DFT results

We ran DFT (PBEsol) on Ni3Au3Sn2 (space group Pm) (+1% biaxial strain in the (001) plane, other dimensions held) (remark: doubtful: the average over energy may be far from the value at the Fermi level itself, and can even change the other way) and found that its density of states within about 0.2 eV of the Fermi level is 0.533 states/eV per atom. When Si3CSn2 (space group P3m1) (at 8 GPa) is calculated with DFT (PBE), the density of states within about 0.2 eV of the Fermi level is 0.358 states/eV per atom. We ran DFT (PBEsol) on hcp Ir (space group P63/mmc) and found that its density of states within about 0.2 eV of the Fermi level is 1.159 states/eV per atom and its mean Fermi velocity is 5.487 10⁵ m/s. We ran DFT (PBEsol) on Cd3S2Se (space group P-3m1, No. 164) and found that its density of states within about 0.2 eV of the Fermi level is 0.168 states/eV per atom, its shear modulus (Hill average) is 35.13 GPa, its Young's modulus (Hill average) is 91.86 GPa, its elastic constant C11 is 123.6 GPa, its elastic constant C12 is 56.38 GPa and its elastic constant C13 is 58.55 GPa. We ran DFT (PBE) on WN (space group P63mc, No. 186) ((10-10) plane strained biaxially by -2.4%) and found that its density of states within about 0.2 eV of the Fermi level is 0.615 states/eV per atom and its mean Fermi velocity is 4.104 10⁵ m/s. When Pd2GeBi (space group Cm, No. 8) is calculated with DFT (PBE), the density of states within about 0.2 eV of the Fermi level is 0.353 states/eV per atom. When NiAl2 (space group I4/mmm) (-0.5% biaxial strain in the (001) plane) is calculated with RPBE, the density of states within about 0.2 eV of the Fermi level is 0.277 states/eV per atom, the mean Fermi velocity is 7.731 10⁵ m/s, the energy relative to the unstrained cell is 0.463 meV/atom and the mean in-plane stress, positive in tension is -0.669 GPa. When LaPt5 (space group P6/mmm, No. 191) is calculated with rSCAN (remark: doubtful), the density of states within about 0.2 eV of the Fermi level is 0.697 states/eV per atom. When NbV2Si6 (space group C222, No. 21) (at p = 2 GPa) is calculated with DFT (PBEsol), the density of states within about 0.2 eV of the Fermi level is 0.487 states/eV per atom. When La2PtAuAl6 (space group Cm, No. 8) (at p = 2 GPa) is calculated with DFT (r2SCAN) (remark: doubtful), the density of states within about 0.2 eV of the Fermi level is 0.341 states/eV per atom. We ran DFT (PBEsol) on GdLaRu4Si4 (space group Cmmm, No. 65) and found that its density of states within about 0.2 eV of the Fermi level is 0.525 states/eV per atom, its spin polarisation near the Fermi level is -4.05 % and its largest spin moment on one atom is 6.807 μB. When Li2Ca2SbAs (space group Pmm2) (+1.2% uniaxial strain along [100]) is calculated with DFT (PBE), the density of states within about 0.2 eV of the Fermi level is 0.156 states/eV per atom, the energy relative to the unstrained cell is 0.482 meV/atom and the uniaxial stress, positive in tension is 0.778 GPa. We ran LDA (VWN) on Ni2Cu (space group I4/mmm, No. 139) and found that its density of states within about 0.2 eV of the Fermi level is 1.421 states/eV per atom, its mean Fermi velocity is 2.249 10⁵ m/s, its spin polarisation near the Fermi level is -68.05 % and its largest spin moment on one atom is 0.462 μB. When VAg3 (space group Pm-3m, No. 221) (+0.5% [111] uniaxial strain) is calculated with DFT (PBE), the density of states within about 0.2 eV of the Fermi level is 0.689 states/eV per atom, the mean Fermi velocity is 3.345 10⁵ m/s, the spin polarisation near the Fermi level is 38.39 %, the largest spin moment on one atom is 2.766 μB, the energy relative to the unstrained cell is 0.148 meV/atom and the uniaxial stress, positive in tension is 0.567 GPa. When HfTa2NbC4 (space group R3m, No. 160) is calculated with DFT (r2SCAN), the density of states within about 0.2 eV of the Fermi level is 0.280 states/eV per atom. When Ga3AsSb2 (space group P3m1, No. 156) (+3.6% [1-100] uniaxial strain, lateral dimensions fixed) is calculated with DFT (PBEsol), the density of states within about 0.2 eV of the Fermi level is 0.037 states/eV per atom, the energy relative to the unstrained cell is 10.05 meV/atom and the uniaxial stress, positive in tension is 3.414 GPa.